Calculated properties

Formula; Symmetry; Theory; Remark; Result
tetragonal Au1 Pt1 Th1; I4/mmm; DFT-PBEsol; -; ρ(300 K) for 8 nm × 8 nm wire 29.7 μΩ cm
Mg2HfTl; P4/mmm; DFT (r2SCAN); -; net spin moment 0.0 Bohr magnetons per atom
tetragonal Fe1 P1 Ta4; P4/mcc; DFT (r2SCAN); the magnetic order is undecided; net spin moment 0.0 Bohr magnetons per atom
orthorhombic As1 Cd1 In4 Rb2; Pmmn; DFT-PBEsol; -; formation energy from the elements -0.2 eV atom⁻¹